DFT results

r2SCAN meta-GGA gives the Ta–C complex (Ta_Zr–C_O) in m-zirconium dioxide (charge state -1, at the O site coordinated by 4 Zr at 2.15–2.27 Å) (remark: such values missed their lab check) an initial-state O 1s core-level binding energy shift relative to pristine bulk for an atom 2.3 Å from the defect center (3rd highest value among 3 inequivalent site types at that distance) of -0.19 eV, an initial-state ΔEB(O 1s) w.r.t. perfect crystal (one atom at r = 2.3 Å from defect center, 2nd highest value of 3 site types at this r) of -0.09 eV, an O 1s binding energy shift from the defect-free crystal in the initial-state approximation, for one atom 2.3 Å from the defect centre (highest value of 3 site types at this distance) of 0.00 eV, an initial-state ΔBE(O 1s) vs. defect-free crystal (single atom at r = 2.6 Å from defect center) of 0.05 eV, an initial-state ΔBE(O 1s) vs. defect-free crystal (single atom at r = 2.7 Å from defect center) of -0.05 eV and an average change in oxygen 1s binding energy from its perfect-crystal value for 2 atoms 3.2 Å from the defect center (initial-state approximation) of -0.18 eV.
r2SCAN meta-GGA gives the N–Li complex (N_O–Li_Ga) in monoclinic gallium(III) oxide (q = +3, sites: O (3 Ga at 1.84–1.94 Å) and Ga (4 O at 1.84–1.87 Å)) (remark: such values missed their lab check) an initial-state ΔBE(O 1s) vs. defect-free crystal (single atom at r = 3.3 Å from defect center) of 1.41 eV, an O 1s binding energy shift from the defect-free crystal in the initial-state approximation, for one atom 3.5 Å from the defect centre (lower value of 2 site types at this distance) of 0.93 eV, an initial-state O 1s core-level binding energy shift relative to the pristine crystal for an atom 3.5 Å from the defect center (higher value of 2 inequivalent site types at that distance) of 1.03 eV, an initial-state ΔBE(O 1s) vs. defect-free crystal (single atom at r = 3.7 Å from defect center) of 1.09 eV and an initial-state ΔBE(O 1s) vs. defect-free crystal (single atom at r = 4.1 Å from defect center) of 1.36 eV.
r2SCAN meta-GGA gives C on O's site next to La on Hf's site in monoclinic HfO2 (space group P21/c) (charge +3, on the O site with 3 Hf at 2.04 to 2.14 Å) (remark: such values missed their lab check) an O 1s binding energy shift from the defect-free crystal in the initial-state approximation, for one atom 4.0 Å from the defect centre (lower value of 2 site types at this distance) of 0.27 eV, an initial-state O 1s core-level binding energy shift relative to the pristine crystal for an atom 4.0 Å from the defect center (higher value of 2 inequivalent site types at that distance) of 0.89 eV, an initial-state ΔBE(O 1s) vs. defect-free crystal (single atom at r = 4.5 Å from defect center) of 0.98 eV and an initial-state ΔBE(O 1s) vs. defect-free crystal (single atom at r = 4.6 Å from defect center) of 0.87 eV.
r2SCAN meta-GGA gives the H–vacancy complex (H_i–V_O) in zircon (ZrSiO4) (defect charge of +1) (remark: such values missed their lab check; the H fills the vacancy) an initial-state ΔBE(O 1s) vs. defect-free crystal (single atom at r = 2.4 Å from defect center) of 0.61 eV, an initial-state ΔBE(O 1s) vs. defect-free crystal (single atom at r = 2.5 Å from defect center) of 0.55 eV, an average change in oxygen 1s binding energy from its perfect-crystal value for 2 atoms 2.7 Å from the defect center (initial-state approximation) of 0.40 eV, an average change in oxygen 1s binding energy from its perfect-crystal value for 4 atoms 2.8 Å from the defect center (initial-state approximation) of 0.40 eV, an average change in oxygen 1s binding energy from its perfect-crystal value for 2 atoms 3.1 Å from the defect center (initial-state approximation) of 0.32 eV and an initial-state ΔBE(O 1s) vs. defect-free crystal (single atom at r = 3.3 Å from defect center) of 0.23 eV.
r2SCAN meta-GGA gives the Zr–Y complex (Zr_La–Y_La) in hexagonal lanthana (space group P-3m1, no. 164) (defect charge of -1) (remark: such values missed their lab check) an average change in oxygen 1s binding energy from its perfect-crystal value for 2 atoms 4.2 Å from the defect center (initial-state approximation) of -0.33 eV and an initial-state ΔBE(O 1s) vs. defect-free crystal (single atom at r = 4.4 Å from defect center) of 0.06 eV.
r2SCAN meta-GGA predicts that the H–Si complex (H_i–Si_Al) in rhombohedral LAO (defect charge of 0) (remark: such values missed their lab check) has an initial-state O 1s core-level binding energy shift relative to the pristine crystal for an atom 3.1 Å from the defect center (higher value of 2 inequivalent site types at that distance) of 0.35 eV, an initial-state ΔBE(O 1s) vs. defect-free crystal (single atom at r = 3.2 Å from defect center) of 0.03 eV, an initial-state ΔBE(O 1s) vs. defect-free crystal (single atom at r = 3.3 Å from defect center) of 0.12 eV and an initial-state ΔBE(O 1s) vs. defect-free crystal (single atom at r = 3.4 Å from defect center) of -0.42 eV.
r2SCAN meta-GGA predicts that P on Si's site next to a vacancy of Hf in HfSiO4 (space group I41/amd) (charge -3) (remark: such values missed their lab check) has an average change in oxygen 1s binding energy from its perfect-crystal value for 2 atoms 1.4 Å from the defect center (initial-state approximation) of -0.86 eV, an average change in oxygen 1s binding energy from its perfect-crystal value for 2 atoms 2.5 Å from the defect center (initial-state approximation) of -2.21 eV, an average initial-state O 1s core-level shift (CLS, binding-energy scale) from pristine bulk for 2 atoms in the shell 2.8 Å from the defect center, lower in value of the shell's 2 environments of -2.09 eV, an O 1s BE(defective) − BE(pristine), initial state only, 2-atom mean for the higher-valued of 2 kinds of site at 2.8 Å from the defect centre of -0.09 eV, an average change in oxygen 1s binding energy from its perfect-crystal value for 2 atoms 3.9 Å from the defect center (initial-state approximation) of -1.95 eV and an initial-state ΔBE(Si 2p) vs. defect-free crystal (single atom at r = 4.5 Å from defect center) of -1.45 eV.
r2SCAN meta-GGA predicts that the La–Ga complex (La_Zr–Ga_Hf) in HfZrO4 (HZO) (space group Pc, no. 7) (-2 charge state, polar o-phase, Hf and Zr ordered on alternate (001) planes) (remark: such values missed their lab check) has an initial-state ΔBE(O 1s) vs. defect-free crystal (single atom at r = 1.0 Å from defect center) of -0.62 eV, an initial-state ΔBE(O 1s) vs. defect-free crystal (single atom at r = 2.1 Å from defect center) of -0.43 eV, an initial-state ΔBE(O 1s) vs. defect-free crystal (single atom at r = 2.2 Å from defect center) of -0.14 eV, an initial-state ΔBE(O 1s) vs. defect-free crystal (single atom at r = 2.6 Å from defect center) of -0.32 eV, an initial-state ΔBE(O 1s) vs. defect-free crystal (single atom at r = 2.9 Å from defect center) of -0.70 eV and an initial-state ΔBE(O 1s) vs. defect-free crystal (single atom at r = 3.0 Å from defect center) of -0.38 eV.
r2SCAN meta-GGA predicts that Ca on Al's site next to interstitial Cu in α-Al2O3 (space group R-3c) (charge 0) (remark: such values missed their lab check) has an average change in oxygen 1s binding energy from its perfect-crystal value for 3 atoms 1.7 Å from the defect center (initial-state approximation) of -0.30 eV, an average change in oxygen 1s binding energy from its perfect-crystal value for 3 atoms 2.3 Å from the defect center (initial-state approximation) of 0.34 eV, an average change in oxygen 1s binding energy from its perfect-crystal value for 3 atoms 3.5 Å from the defect center (initial-state approximation) of -0.88 eV, an average change in oxygen 1s binding energy from its perfect-crystal value for 3 atoms 4.1 Å from the defect center (initial-state approximation) of 0.45 eV and an average change in oxygen 1s binding energy from its perfect-crystal value for 2 atoms 5.0 Å from the defect center (initial-state approximation) of -0.36 eV.
r2SCAN meta-GGA predicts that Si on Y's site next to a vacancy of O in cubic Y2O3 (space group Ia-3) (charge +1, on the Y site with 6 O at 2.25 to 2.33 Å) (remark: such values missed their lab check) has an initial-state ΔBE(O 1s) vs. defect-free crystal (single atom at r = 3.5 Å from defect center) of 0.41 eV, an initial-state ΔBE(O 1s) vs. defect-free crystal (single atom at r = 3.9 Å from defect center) of 0.20 eV, an O 1s binding energy shift from the defect-free crystal in the initial-state approximation, for one atom 4.6 Å from the defect centre (lower value of 2 site types at this distance) of 0.19 eV and an initial-state O 1s core-level binding energy shift relative to the pristine crystal for an atom 4.6 Å from the defect center (higher value of 2 inequivalent site types at that distance) of 0.27 eV.